DFT results

Q: What does DFT-PBEsol give for Ta₅W₄Al (1 1 0) (space group P4/mmm) (4.6 Å thick film)?
A: The vacuum work function is 4.75 eV.

Task: estimate the r²SCAN+SOC result for the (10-11) surface of Au6AgSn8 (space group R-3) (13.1 Å film).
Answer: vacuum work function 4.42 eV

Task: estimate the rVV10 result for a 2D slab of NbWSSe₃ (space group Pmn2₁) (1 monolayer) (remark: doubtful).
Answer: vacuum work function 5.60 eV

Q: What does WC give for La₂ScAg (1 1 0) (space group P4mm) (5.0 Å thick film)?
A: The vacuum work function is 2.18 eV.

Task: estimate the BEEF-vdW result for the (100) surface of UAs2 (space group P4/nmm) (9.8 Å film).
Answer: vacuum work function 4.09 eV

Task: estimate the MS1 result for Sc₄Au₃Sn (101̄0) (space group R3̄m) (6.9 Å thick film).
Answer: vacuum work function 3.47 eV

Task: estimate the MS-B86bl result for CaAuAl (1 0 0) (space group P4/nmm) (6.4 Å thick film).
Answer: vacuum work function 3.19 eV

Task: estimate the PBEsol+D3(BJ) result for SrSn₂Ge₂ (101̄1) (space group P3̄m1) (10.6 Å thick film).
Answer: vacuum work function 3.89 eV

Q: What does DFT (LDA) give for the (100) surface of Pu2Pd2In (space group P4/mbm) (11.1 Å film) (remark: not the ground state)?
A: The vacuum work function is 3.39 eV.

Task: estimate the DFT-HSE06 result for LaPdGa₂Si (1 0 0) (space group Imm2) (6.3 Å thick film).
Answer: vacuum work function 3.97 eV

Q: What does r²SCAN+SOC give for CuSn₂ (1 1 1) (space group Fm3̄m) (14.8 Å thick film)?
A: The vacuum work function is 4.27 eV.

Q: What does DFT-HSE06 give for LaMn₂SiN (1 0 0) (space group Cmcm) (5.7 Å thick film) (remark: not the ground state; doubtful)?
A: The vacuum work function is 3.26 eV.